Within optB86b-vdW, antiparallel bilayer SnS2 sliding from AbC AcB to AbC BaC stacking (compressed along the stacking direction at 4 GPa, stacking written bottom first, anions in caps) (remark: not checked against measurements; this method probably binds layers somewhat too strongly) is found to have a sliding barrier of 57.24 meV per unit cell and a sliding barrier per area of 4.909 meV/Å².
Within r2SCAN+rVV10, a parallel bilayer of CdI2-type ZnCl2 on GaS sliding from AbbA BcA to AbbA CaB stacking (sites lettered from the bottom, anions in capitals, strained to a common lattice) (remark: not checked against measurements; rough, as the fitted sliding curve is poor) is found to have a sliding barrier (out of AbbA BcA stacking) of 11.35 meV per unit cell, a sliding barrier per area (out of AbbA BcA stacking) of 1.035 meV/Å² and a sliding barrier (out of AbbA CaB stacking) of 10.56 meV per unit cell.
Within optB86b-vdW, a parallel BN bilayer along the Ab Bc → Ab Ca sliding path (compressed along the stacking direction at 2 GPa, stacking written bottom first, anions in caps) (remark: not checked against measurements; this method probably binds layers somewhat too strongly) is found to have a sliding barrier of 6.92 meV per unit cell and a sliding barrier per area of 1.268 meV/Å².